1. TiCrAs2 (space group P-3m1, No. 164): optPBE-vdW density of states within about 0.4 eV of the Fermi level 0.648 states/eV per atom, largest spin moment on one atom 2.591 μB
2. AuNbHf2 (space group P4/mmm, No. 123): WC density of states within about 0.4 eV of the Fermi level 1.016 states/eV per atom
3. LaYBiTe (space group Cm): DFT (r2SCAN) density of states within about 0.4 eV of the Fermi level 0.479 states/eV per atom
4. ordered Al0.25In0.75Te (space group Pm-3m, No. 221): PBEsol+D3(BJ) density of states within about 0.4 eV of the Fermi level 0.377 states/eV per atom, highest zone-centre vibration of the computed cell 147.9 cm⁻¹, energy of mixing from InTe and AlTe in the Fm-3m structure 27.24 meV/atom
5. ZrMoSe4 (space group Pmmn), on the lattice of ZrMoS4: rVV10 density of states within about 0.4 eV of the Fermi level 0.617 states/eV per atom
6. PbFe2Ca3O9 (space group P-3m1, No. 164), on the lattice of Ba3Fe2PbO9: DFT (r2SCAN) density of states within about 0.4 eV of the Fermi level 0.124 states/eV per atom, spin polarisation near the Fermi level 64.72 %, largest spin moment on one atom 3.364 μB
7. PbGe12Si3 (space group P3m1): rVV10 density of states within about 0.4 eV of the Fermi level 0.129 states/eV per atom
8. Y3GeTeSe (space group C2): DFT (r2SCAN) density of states within about 0.4 eV of the Fermi level 0.313 states/eV per atom, highest zone-centre vibration of the computed cell 212.7 cm⁻¹, energy of mixing from Y3GeTe2 and Y3GeSe2 in the Immm structure 19.24 meV/atom
9. GaTiSb (space group P4/nmm, No. 129): WC density of states within about 0.4 eV of the Fermi level 0.792 states/eV per atom
10. Ta4Ti4SiGe3 (space group Amm2, No. 38): DFT (PBEsol) density of states within about 0.4 eV of the Fermi level 0.614 states/eV per atom
11. BiSn3Al2Au4Sb2 (space group I-42m, No. 121): DFT (r2SCAN) density of states within about 0.4 eV of the Fermi level 0.375 states/eV per atom
12. Au3RhTa2 (space group Pm, No. 6): r2SCAN+D3(BJ)-ATM density of states within about 0.4 eV of the Fermi level 0.630 states/eV per atom, energy of mixing from TaRh2 and TaAu2 in the Cmcm structure 29.31 meV/atom
13. Ti2HfC3 (space group P-3m1, No. 164), at 10 GPa: hybrid DFT (HSE06) density of states within about 0.4 eV of the Fermi level 0.078 states/eV per atom
14. Ni4CoFe (space group Pmm2, No. 25): DFT (PBEsol) density of states within about 0.4 eV of the Fermi level 1.130 states/eV per atom, spin polarisation near the Fermi level -54.28 %, largest spin moment on one atom 2.623 μB
15. L12 SnNi3: vdW-DF-cx density of states within about 0.4 eV of the Fermi level 0.848 states/eV per atom
16. Sr7CaAs4 (space group R3m): WC density of states within about 0.4 eV of the Fermi level 0.490 states/eV per atom
17. HfSeTe (space group P3m1, No. 156): rVV10 density of states within about 0.4 eV of the Fermi level 0.232 states/eV per atom, highest zone-centre vibration of the computed cell 192.3 cm⁻¹
18. La4Cu2LiZnSi4 (space group Imm2): DFT (PBEsol) density of states within about 0.4 eV of the Fermi level 0.580 states/eV per atom, shear modulus (Hill average) 43.41 GPa, Young's modulus (Hill average) 109.7 GPa, highest zone-centre vibration of the computed cell 483.6 cm⁻¹, Poisson's ratio (Hill average) 0.264, longitudinal speed of sound in a polycrystal 4.901 km/s
19. NiCoAs (space group P4/nmm, No. 129): DFT (PBEsol) (remark: doubtful: the average over energy may be far from the value at the Fermi level itself, and can even change the other way) density of states within about 0.4 eV of the Fermi level 0.615 states/eV per atom
20. SnInCu10 (space group C2/m, No. 12): OFR2 density of states within about 0.4 eV of the Fermi level 0.286 states/eV per atom
21. Ti6Al3CN2 (space group Cm): hybrid DFT (HSE06) density of states within about 0.4 eV of the Fermi level 0.353 states/eV per atom, shear modulus (Hill average) 129.9 GPa, Young's modulus (Hill average) 307.8 GPa, highest zone-centre vibration of the computed cell 703.8 cm⁻¹, energy of mixing from Ti2AlN and Ti2AlC in the R3m structure -10.29 meV/atom, Poisson's ratio (Hill average) 0.185
22. Ba2ScAsS5O (space group I4mm): SCAN density of states within about 0.4 eV of the Fermi level 0.444 states/eV per atom
23. Pt3O8 (space group R-3, No. 148): DFT (PBEsol) density of states within about 0.4 eV of the Fermi level 0.633 states/eV per atom, shear modulus (Hill average) 92.64 GPa, Young's modulus (Hill average) 227.6 GPa, elastic constant C11 241.6 GPa, elastic constant C12 76.68 GPa, elastic constant C13 83.83 GPa
24. Al2Mo3V3C4 (space group P-3m1, No. 164), on the lattice of Ta3Mo3Al2C4: DFT (PBEsol) density of states within about 0.4 eV of the Fermi level 0.752 states/eV per atom